Computed values

## (100)-oriented ZnIrRhTi surface [F-43m], half a plane of TiZn termination above RhIr
r2SCAN results
displacement of surface titanium atoms away from the middle of the slab: -0.29 Å
displacement of surface zinc atoms away from the middle of the slab: -0.03 Å

## CuP2 [P21/c], (100) surface, ending in Cu over P
r2SCAN results
displacement of surface copper atoms away from the middle of the slab: -0.28 Å

## (001)-oriented γ-trititanium pentoxide surface, half a plane of Ti termination above O, O, Ti and O
r2SCAN results
displacement of surface titanium atoms away from the middle of the slab: -0.27 Å

## Co2B [Pnma], (001) surface, ending in Co over B
r2SCAN results
displacement of surface cobalt atoms away from the middle of the slab: -0.15 Å

## (111)-oriented Tl5Tb3 surface [Cmcm], Tb termination above Tb and 2 Tl
r2SCAN results
displacement of surface terbium atoms away from the middle of the slab: -0.17 Å

## CaPd4Ag [F-43m], (110) surface, ending in half a plane of Pd over CaPd2Ag
r2SCAN results
displacement of surface palladium atoms away from the middle of the slab: -0.17 Å

## rubidium tetrathiotungstate (Rb2WS4) [Pnma], (100) face, RbS2 termination above S, half a plane of W and Rb
r²SCAN+rVV10 results
displacement of surface sulfur atoms away from the middle of the slab: -0.04 Å
displacement of surface rubidium atoms away from the middle of the slab: 0.00 Å

## zinc monoarsenide (ZnAs) [Pbca], (001) face, Zn termination above As
r2SCAN results
displacement of surface zinc atoms away from the middle of the slab: -0.67 Å

## (010)-oriented MoSnSr2O6 surface [P2_1/c], half a plane of O termination above half a plane of O and Sr2SnMoO2
r2SCAN results
displacement of surface oxygen atoms away from the middle of the slab: -0.24 Å

## (01-1)-oriented RuBi6O12 surface [P-1], Bi termination above O and O
r2SCAN results
displacement of surface bismuth atoms away from the middle of the slab: -0.16 Å

## (20-1)-oriented Al4SiO8 surface [C2/m], O termination above Al
r2SCAN results
displacement of surface oxygen atoms away from the middle of the slab: 0.02 Å

## (010)-oriented SnInPt2Ba surface [P2_1/m], SnInPt2Ba termination above SnInPt2Ba
r2SCAN results
displacement of surface barium atoms away from the middle of the slab: -0.03 Å
displacement of surface platinum atoms away from the middle of the slab: -0.21 Å
displacement of surface indium atoms away from the middle of the slab: -0.01 Å
displacement of surface tin atoms away from the middle of the slab: 0.25 Å